- tetragonal AlPd12Mg3 (space group P4/mmm, tetragonal): DFT-r2SCAN mean Bader effective charge QB of Mg 1.62 e, mean Bader effective charge QB of Pd -0.55 e, mean Bader effective charge QB of Al 1.78 e
- NbPt6Cu (space group P4/mmm): DFT-r2SCAN mean Bader effective charge QB of Nb 1.76 e, mean Bader effective charge QB of Pt -0.37 e, mean Bader effective charge QB of Cu 0.44 e
- monoclinic Pd2La5Ge5 (space group C2/m, monoclinic): DFT-r2SCAN mean Bader effective charge QB of La 1.49 e, mean Bader effective charge QB of Pd -0.92 e, mean Bader effective charge QB of Ge -1.12 e
- C14H11Cl2N (space group P21): r2SCAN+rVV10 mean Bader effective charge QB of C 0.08 e, mean Bader effective charge QB of H 0.06 e, mean Bader effective charge QB of N -1.28 e, mean Bader effective charge QB of Cl -0.24 e
- monoclinic FeMnLaCaO6 (space group Pc, monoclinic): r2SCAN+U mean Bader effective charge QB of Ca 1.61 e, mean Bader effective charge QB of La 2.16 e, mean Bader effective charge QB of Mn 1.99 e, mean Bader effective charge QB of Fe 1.93 e, mean Bader effective charge QB of O -1.28 e
- Ti6RhAs2 (space group P-62m): DFT-r2SCAN mean Bader effective charge QB of Ti 1.06 e, mean Bader effective charge QB of Rh -2.52 e, mean Bader effective charge QB of As -1.92 e
- rhombohedral AlZn2Pd4Y (space group R-3m, rhombohedral): DFT-r2SCAN mean Bader effective charge QB of Y 1.75 e, mean Bader effective charge QB of Pd -1.03 e, mean Bader effective charge QB of Zn 0.26 e, mean Bader effective charge QB of Al 1.84 e
- orthorhombic Hg2Cs3Br7 (space group Cmmm, orthorhombic): r2SCAN+rVV10 mean Bader effective charge QB of Cs 0.86 e, mean Bader effective charge QB of Hg 0.75 e, mean Bader effective charge QB of Br -0.58 e
- AgZn8Ga2 (space group C2/m): DFT-r2SCAN mean Bader effective charge QB of Ag -0.43 e, mean Bader effective charge QB of Zn 0.10 e, mean Bader effective charge QB of Ga -0.19 e
- monoclinic Pd3SbP (space group P2_1/c, monoclinic): DFT-r2SCAN mean Bader effective charge QB of Pd -0.13 e, mean Bader effective charge QB of Sb 0.41 e, mean Bader effective charge QB of P -0.02 e
- orthorhombic PuNiKS3 (space group Cmcm, orthorhombic): DFT-r2SCAN mean Bader effective charge QB of K 0.84 e, mean Bader effective charge QB of Ni 0.53 e, mean Bader effective charge QB of Pu 1.85 e, mean Bader effective charge QB of S -1.07 e
- monoclinic ZrThF8 (space group P2_1/c, monoclinic): DFT-r2SCAN mean Bader effective charge QB of Th 3.12 e, mean Bader effective charge QB of Zr 2.92 e, mean Bader effective charge QB of F -0.75 e